Simulation summary

compound  symmetry  system  method  remark  result
ordered Ta0.5Nb0.5Te2  P1  -  HSE06  -  calculated electronic band gap 0.0 eV
C7H11NO4  P2_1  -  r²SCAN+rVV10  -  average C Bader charge 0.54 e; average H Bader charge 0.21 e; average O Bader charge -1.21 e; average N Bader charge -1.28 e
LaCoRuGa2  I-4m2  -  r2SCAN  -  principal EFG component V_zz at the La site -13.1 ×10²¹ V/m²; η of the EFG at La 0.00; unsigned quadrupole coupling constant (QCC) of La 65.3 MHz; frequency of the uppermost La NQR line 14.0 MHz; principal EFG component V_zz at the Co site 1.62 ×10²¹ V/m²; η of the EFG at Co 0.00
La2IrZn  P2_1/m  -  r2SCAN  -  electron occupation of the 3d subshell per zinc atom 9.9; DOS-weighted average of E − E_F over occupied Zn 3d states -7.43 eV
MgZrRh  Pnma  -  r2SCAN  -  stiffness coefficient c11 154 GPa; stiffness coefficient c12 77.1 GPa; stiffness coefficient c13 80.8 GPa; stiffness coefficient c22 184 GPa; stiffness coefficient c23 89.1 GPa; stiffness coefficient c33 189 GPa
Cs3KMn2Br9  P-3m1  -  r²SCAN+U+rVV10  -  average Cs Bader charge 0.87 e; average K Bader charge 0.81 e; average Mn Bader charge 1.40 e; average Br Bader charge -0.69 e
Sr2NiSn6  P-3m1  119Sn Mössbauer spectrum  r2SCAN  -  Sn isomer shift relative to CaSnO3 or SnO2 2.35 mm/s; Sn quadrupole splitting 0.80 mm/s; principal EFG component V_zz at the Sn site -9.23 ×10²¹ V/m²; η of the EFG at Sn 0.51
ScMgIn2  P4/mmm  -  r2SCAN  -  Fermi-level DOS projected onto Sc 3d orbitals (per eV per Sc atom) 0.66; Fermi-level DOS projected onto In 5s orbitals (per eV per In atom) 0.027; Fermi-level DOS projected onto In 5p orbitals (per eV per In atom) 0.19
C12H12N2O5S  P-1  -  r²SCAN+rVV10  -  electron occupation of the 2p subshell per nitrogen atom 3.4; normalized first moment of the occupied N 2p projected density of states about the VBM -5.25 eV; electron occupation of the 3p subshell per sulfur atom 1.3; normalized first moment of the occupied S 3p projected density of states about the VBM -6.28 eV
Mo2IrPt  Pmmm  -  r2SCAN  -  electron occupation of the 4d subshell per molybdenum atom 5.2; DOS-weighted average of E − E_F over occupied Mo 4d states -3.13 eV; electron occupation of the 5d subshell per iridium atom 7.8; DOS-weighted average of E − E_F over occupied Ir 5d states -3.80 eV; electron occupation of the 5d subshell per platinum atom 8.8; DOS-weighted average of E − E_F over occupied Pt 5d states -4.46 eV
ScMoGe  P4/nmm  -  r2SCAN  -  plasma frequency ω_p 4.16 eV; root mean square (RMS) electron velocity on the Fermi surface 3.98 ×10⁵ m/s; bulk resistivity × electron mean free path 14.0 ×10⁻¹⁶ Ω m²; smallest intraband plasma frequency 3.32 eV; plasma frequency along the direction where it is highest 4.52 eV; best-axis ρλ 12.4 ×10⁻¹⁶ Ω m²
La2CoAu  R-3m  -  r2SCAN  -  principal EFG component V_zz at the La site -2.24 ×10²¹ V/m²; η of the EFG at La 0.00; unsigned quadrupole coupling constant (QCC) of La 11.2 MHz; frequency of the uppermost La NQR line 2.39 MHz; principal EFG component V_zz at the Co site -1.02 ×10²¹ V/m²; η of the EFG at Co 0.00
Pd2AuZn  I4/mmm  -  r2SCAN  metallic, and in good metals electrons carry most of the heat  ratio of bulk to shear moduli (K/G) 4.67; longitudinal sound velocity 4.01 km s⁻¹; transverse sound velocity 1.64 km s⁻¹; average sound speed v_avg 1.85 km s⁻¹; Debye temperature θ_D 223 K; κ_ph,min 0.66 W/(m K)
Sc2Ir2Ga3  C2/m  -  r2SCAN  -  stiffness coefficient c44 83.8 GPa; stiffness coefficient c55 73.6 GPa; stiffness coefficient c66 41.3 GPa; stiffness coefficient c15 4.2 GPa; stiffness coefficient c25 -6.7 GPa; stiffness coefficient c35 32.8 GPa
CsB5O6(OH)4·2H2O  C2/c  -  r²SCAN+rVV10  -  mean Bader atomic volume of cesium 35.5 Å³; mean Bader atomic volume of hydrogen 1.7 Å³; mean Bader atomic volume of boron 1.5 Å³; mean Bader atomic volume of oxygen 17.7 Å³
BaScV2O8  P-3m1  -  r2SCAN  -  electron occupation of the 2p subshell per oxygen atom 4.8; DOS-weighted average of E − E_F over occupied O 2p states -1.84 eV
La4Rh2In5  P2/m  -  r2SCAN  -  ΔH_f -0.7 eV/atom
PdPt2Cu  P4/mmm  -  r2SCAN  -  bulk modulus B 221 GPa
BC20BrF14  P-1  -  r²SCAN+rVV10  -  energy above the hull (EAH) 418 meV/atom; cohesive energy E_c 5.54 eV/atom; ρ_calc 2.22 g/cc
LaAg2Zn9  R-3m  -  r2SCAN  -  color coordinate L* 86; a* -2; b* coordinate in CIELAB colour space 1; chroma (C*_ab) 2
SnPTe3  Pc  -  r²SCAN + SOC  -  r2SCAN band gap with spin-orbit coupling 0.72 eV
Rb2CmNb2O7  Cmcm  -  HSE06  -  calculated smallest direct band-gap energy E_g,dir 0.70 eV
Sc2MgFe  P4/mmm  -  r2SCAN  -  average Sc Bader charge 1.22 e; average Mg Bader charge -0.12 e; average Fe Bader charge -2.32 e
RbCuZnSe2  Cmme  -  r²SCAN+rVV10  -  valence-band separation E_v1 − E_v2 0.24 eV
Cs2GeS3  C2/m  -  r²SCAN+rVV10 shifted to the HSE06 gap  -  index of refraction along b at a wavelength of 589 nm 1.93; n (λ = 589 nm, E at 16° to a) 2.05; refractive index at 589 nm at 50° to the c axis 2.07
La4AgN  Pmmn  -  r2SCAN  elastically unstable  ρ_calc 6.00 g/cc
AgGa3Al6  Cmc21  -  r2SCAN  -  shortest Ag–Al bond length 2.62 Å; shortest Ga–Al bond length 2.64 Å; minimum Al–Al interatomic distance 2.72 Å
ordered Sr0.5Ca0.5Ag5  Pmmm  -  r2SCAN  -  R(450 nm) 76 %; R(550 nm) 83 %; R(633 nm) 85 %; R(650 nm) 85 %
Cu2F3  Imm2  -  r²SCAN+U  -  shortest Cu–F bond length 1.99 Å
Li2Ba2CeO5  C2/m  -  r²SCAN shifted to the HSE06 gap  -  n (λ = 589 nm, E at 22° to a) 1.90; index of refraction along b at a wavelength of 589 nm 2.00; refractive index at 589 nm at 49° to the c axis 2.03
MoAl4  Cm  -  r2SCAN  metallic, and in good metals electrons carry most of the heat  ratio of bulk to shear moduli (K/G) 1.48; longitudinal sound velocity 7.28 km s⁻¹; transverse sound velocity 4.34 km s⁻¹; average sound speed v_avg 4.80 km s⁻¹; Debye temperature θ_D 569 K; κ_ph,min 1.4 W/(m K)
Ca2PtZn4Ge3  P-4m2  -  r2SCAN  -  Fermi-level DOS projected onto Ca 3d orbitals (per eV per Ca atom) 0.29; Fermi-level DOS projected onto Pt 5d orbitals (per eV per Pt atom) 0.24; Fermi-level DOS projected onto Zn 3d orbitals (per eV per Zn atom) 0.012; Fermi-level DOS projected onto Ge 4s orbitals (per eV per Ge atom) 0.026; Fermi-level DOS projected onto Ge 4p orbitals (per eV per Ge atom) 0.33